hydroxylated monoclinic ZrO2(-111), with 4.5 bridging OH per nm², surface O atom (bonded to Zr, and to Zr of the adsorbate; accepting an H bond from O; 0.4 Å above the adsorbate-free surface's top heavy atom) beside the adsorbed product of the step O-Zr(NMe2)3* → O-Zr(NMe2)(NMeCH2)* + HNMe2 (earlier: Zr(NMe2)4 binds at O-H and loses NMe2 as HNMe2), coverage 0.75 per nm² by r2SCAN+rVV10 (remark: the product may have lower forms) => internuclear distance of the oxygen-zirconium bond 2.07 Å, surface–adsorbate O–Zr bond length 1.93 Å, H-to-acceptor distance in the hydrogen bond received from oxygen 2.16 Å